Calculated properties

Au1 Ga1 Ti2 in #65
functional: DFT-r2SCAN
sizes of spin moments (with spin-orbit coupling, Ti): 0.70 μB

Hf2Cr3Al in R-3m
functional: DFT-r2SCAN
sizes of spin moments (with spin-orbit coupling, Cr): 2.67 μB

Cs3 Sc2 Se6 U1 in #12
functional: r²SCAN+rVV10
sizes of spin moments (with spin-orbit coupling, U): 2.44 μB

Cl8 Pb2 Pu1 Rb1 in #47
functional: r²SCAN+rVV10
sizes of spin moments (with spin-orbit coupling, Pu): 4.61 μB
net spin moment (with spin-orbit coupling): 4.85 μB per formula unit

Hf1 Na2 Pu1 S4 in #10
functional: DFT-r2SCAN
sizes of spin moments (with spin-orbit coupling, Pu): 4.70 μB

In1 Np2 Rh2 in #127
functional: DFT-r2SCAN
sizes of spin moments (with spin-orbit coupling, Np): 3.21 μB

Al1 Co2 Ir2 Zn1 Zr2 in #115
functional: DFT-r2SCAN
sizes of spin moments (with spin-orbit coupling, Co): 1.35 μB

TlUOBr4 in C2/m
functional: r²SCAN+rVV10
sizes of spin moments (with spin-orbit coupling, U): 0.86 μB

Hf3Co2Ni in Cmmm
functional: DFT-r2SCAN
sizes of spin moments (with spin-orbit coupling, Co): 1.44 μB
sizes of spin moments (with spin-orbit coupling, Ni): 0.36 μB
net spin moment (with spin-orbit coupling): 0.58 μB per formula unit

K1 O6 Ru1 Te1 in #149
functional: DFT-r2SCAN
sizes of spin moments (with spin-orbit coupling, Ru): 1.52 μB

Ba1 Fe1 Np1 O5 in #15
functional: r²SCAN+U
sizes of spin moments (with spin-orbit coupling, Fe): 3.32 μB
sizes of spin moments (with spin-orbit coupling, Np): 0.99 μB
net spin moment (with spin-orbit coupling): 4.94 μB per formula unit

Ni1 O6 Sr2 W1 in #12
functional: r²SCAN+U
sizes of spin moments (with spin-orbit coupling, Ni): 1.71 μB